DFT results

crystal	symmetry	theory	V/N [Å³/atom]
In3AlO6	R-3	r2SCAN	11.8